Simulation summary

Q: What does PET-MAD-S 1.6 (machine-learned potential) give for CsRbLi2Hg2S4 [Cmm2] (remark: without LO-TO splitting)?
A: The highest-frequency Γ mode without LO–TO splitting is 384 cm⁻¹.

Task: estimate the rVV10 result for Cu2SiO3 [Cmc2_1] (+0.8% biaxial strain in the (100) plane) (remark: without LO-TO splitting).
Answer: highest-frequency Γ mode without LO–TO splitting 1085 cm⁻¹

Task: estimate the Stillinger-Weber (force field) result for ZnHg3TeSe3 [Cm] (remark: without LO-TO splitting).
Answer: highest-frequency Γ mode without LO–TO splitting 293 cm⁻¹

Q: What does GGA-PBEsol give for wolframite-type GaTaO4 [P2/c] (remark: without LO-TO splitting)?
A: The highest-frequency Γ mode without LO–TO splitting is 821 cm⁻¹.

Task: estimate the MACE-MPA-0 (machine-learned potential) result for MgRu2Ge2 [I4/mmm] (remark: without LO-TO splitting).
Answer: highest-frequency Γ mode without LO–TO splitting 263 cm⁻¹

Task: estimate the GGA-PBEsol result for MgBe2Zn2Se5 [R3m] (remark: without LO-TO splitting).
Answer: highest-frequency Γ mode without LO–TO splitting 542 cm⁻¹

Task: estimate the GGA-PBEsol result for KSrHgBi [F-43m] (remark: without LO-TO splitting).
Answer: highest-frequency Γ mode without LO–TO splitting 133 cm⁻¹

Task: estimate the SevenNet-l3i5 (machine-learned potential) result for VRh [Cmmm] (+0.8% uniaxial strain along [001]) (remark: without LO-TO splitting).
Answer: highest-frequency Γ mode without LO–TO splitting 251 cm⁻¹

Task: estimate the r²SCAN result for Cu3P [Pm-3m] (remark: without LO-TO splitting).
Answer: highest-frequency Γ mode without LO–TO splitting 440 cm⁻¹

Q: What does PET-MAD-S 1.6 (machine-learned potential) give for Ba2Cd2Au4ZnHg [C222] (remark: without LO-TO splitting)?
A: The highest-frequency Γ mode without LO–TO splitting is 139 cm⁻¹.

Task: estimate the LDA result for hcp Fe [P6_3/mmc] (+0.75% biaxial strain in the (11-20) plane) (remark: without LO-TO splitting).
Answer: highest-frequency Γ mode without LO–TO splitting 337 cm⁻¹

Task: estimate the MACE-MPA-0 (machine-learned potential) result for MgPb2Sn2Te5 [Imm2] (remark: without LO-TO splitting).
Answer: highest-frequency Γ mode without LO–TO splitting 177 cm⁻¹